Task: estimate the rev-vdW-DF2 result for an ordered monolayer of the thiol C6HF5S (R-SH → RS* + ½ H2, R = pentafluorophenyl) on bare Ta(110) (3.72 molecules per nm², 2 per cell) (remark: this kind of calculation missed its lab check; a packing with broken molecules is lower, so the layer may not last).
Answer: height of the monolayer's topmost atom above that of the uncoated surface, excluding hydrogen atoms 7.5 angstrom

Q: What does rev-vdW-DF2 give for an ordered monolayer of the thiol C12H26S (R-SH → RS* + H*, R = dodecyl, H* on a surface anion) on pristine RuO2(110) (5.1 molecules per square nanometre, with 2 in the computational cell) (remark: this kind of calculation missed its lab check; r2SCAN+rVV10's magnetism here may be an artefact; a packing that reacted further is lower, so the layer may not last; without spin, though the layer may be magnetic)?
A: The height of the monolayer's topmost atom above that of the uncoated surface, excluding hydrogen atoms is 16.1 angstrom.

Q: What does rev-vdW-DF2 give for an ordered monolayer of the phosphonic acid C11H25O4P (R-PO(OH)2 → RPO3H* + ½ H2, R = 11-hydroxyundecyl) on clean rhodium (111) surface (3.22 molecules per square nanometre, with 1 in the computational cell) (remark: this kind of calculation missed its lab check)?
A: The height of the monolayer's topmost atom above that of the uncoated surface, excluding hydrogen atoms is 12.0 angstrom.

Task: estimate the rev-vdW-DF2 result for an ordered monolayer of the sulfonic acid C18H38O3S (R-SO3H → RSO3* + H*, R = octadecyl, H* on a surface anion) on adsorbate-free β-phase Ga2O3(010) (2.91 molecules per square nanometre, with 2 in the computational cell) (remark: this kind of calculation missed its lab check).
Answer: height of the monolayer's topmost atom above that of the uncoated surface, excluding hydrogen atoms 15.0 angstrom

Task: estimate the rev-vdW-DF2 result for an ordered monolayer of the phosphonic acid C11H26NO3P (R-PO(OH)2 → RPO3H* + H*, R = 11-aminoundecyl, H* on a surface anion) on pristine GaN(10-10) (2.43 molecules per square nanometre, with 2 in the computational cell) (remark: this kind of calculation missed its lab check; protons moved, so the layer isn't quite the equation's product).
Answer: height of the monolayer's topmost atom above that of the uncoated surface, excluding hydrogen atoms 9.4 angstrom

Task: estimate the rev-vdW-DF2 result for an ordered monolayer of the carboxylic acid C7H5F9O2 (R-COOH → RCOO* + H*, R = 1H,1H,2H,2H-perfluorohexyl, H* on a surface anion) on clean rutile SnO2(110) slab (1.86 molecules per square nanometre, with 2 in the computational cell) (remark: this kind of calculation missed its lab check; sensitive to the slab's thickness).
Answer: height of the monolayer's topmost atom above that of the uncoated surface, excluding hydrogen atoms 5.6 angstrom

Task: estimate the rev-vdW-DF2 result for an ordered monolayer of the amine C4H11N (R-NH2 → RNH2*, R = butyl) on bare Al(111) (3.63 molecules per nm², 1 per cell) (remark: this kind of calculation missed its lab check).
Answer: height of the monolayer's topmost atom above that of the uncoated surface, excluding hydrogen atoms 5.4 angstrom

Task: estimate the rev-vdW-DF2 result for an ordered monolayer of the phosphonic acid C4H11O3P (R-PO(OH)2 → RPO3H* + ½ H2, R = butyl) on bare CoSi2(111), ending in a Si-Co-Si trilayer (3.28 molecules per square nanometre, with 2 in the computational cell) (remark: this kind of calculation missed its lab check; a proton has passed between the heads, so the equation gives their average form; includes a rearrangement of the surface).
Answer: height of the monolayer's topmost atom above that of the uncoated surface, excluding hydrogen atoms 6.1 angstrom